Computed values

## Cu(100) with a c(2×2) Cl overlayer at half-monolayer coverage in fourfold hollows, reaction Ru(tmm)(CO)3 → C7H5O3Ru* + H* (by C-H scission, on the surface's metal atoms; Ru(tmm)(CO)3 = tricarbonyl(trimethylenemethane)ruthenium), 1.01 nm² of surface per supercell
optB88-vdW//r2SCAN+rVV10 results
remark: not checked against measurements
energy of the adsorbed products relative to the separated reactants: 1.74 eV

## amorphous HfO2 surface with an OH density of 6.7 nm⁻², reaction C3H3N2* + H* → imidazole at a full inhibitor layer of imidazole (bound by imidazole + OH* → C3H3N2* + H2O; 3.3 per nm²), 1.19 nm² of surface per supercell
r2SCAN+rVV10 results
remark: one patch of a glass that a learned potential made
d_TS(H–N) of the bond formed in the reaction: 1.21 Å
d_TS(O–H) of the bond cleaved in the reaction: 1.27 Å
lower bound for the imaginary normal-mode frequency of the first-order saddle point: 628 cm⁻¹

## bare TiN(100), reaction Ru(chd)(CO)3 → C9H7O3Ru* + H* (by C-H scission, on the surface's metal atoms; Ru(chd)(CO)3 = tricarbonyl(1,3-cyclohexadiene)ruthenium) at a full inhibitor layer of ethanol (bound by EtOH → C2H5O* + ½ H2; 6.7 per nm²), 1.78 nm² cell
r2SCAN+rVV10 results
remark: not checked against measurements; from a constrained structure, not a true saddle; its electronic state is in doubt
surface reaction barrier starting from the adsorbed state: 3.42 eV

## clean W(110) surface, W(CO)6 adsorbed on a full inhibitor layer of butanethiol (bound by BuSH → C4H9S* + ½ H2; 6.1 per nm²), 1.48 nm² of surface per supercell
optB88-vdW//r2SCAN+rVV10 results
remark: not checked against measurements
adsorption energy for molecular (undissociated) adsorption, negative if favourable: -0.44 eV

## α-cristobalite SiO2(101) at a coverage of 4.9 Cl nm⁻², bis(ethylbenzene)molybdenum adsorbed, 1.63 nm² periodic slab, gas held at 10 Pa
transition-state theory on rev-vdW-DF2//r2SCAN+rVV10 results
remark: not checked against measurements
log10 of the equilibrium fractional coverage by the intact molecule at 250 °C, ignoring reactions: -9.4

## bare Ru(0001), reaction [C6H17N2Si]* + Ru(acac)2(CO)2 → [C6H17N2Si]Ru(acac)2(CO)* + CO (Ru(acac)2(CO)2 = bis(acetylacetonato)dicarbonylruthenium) at a full inhibitor layer of bis(dimethylamino)dimethylsilane (bound by SiMe2(NMe2)2 → SiC6H17N2* + ½ H2; 1.9 per nm²), 1.57 nm² cell
optB88-vdW//r2SCAN+rVV10 results
remark: not checked against measurements
energy of the adsorbed products relative to the separated reactants: 0.14 eV
net reaction energy with reactants and products at infinite separation: 0.47 eV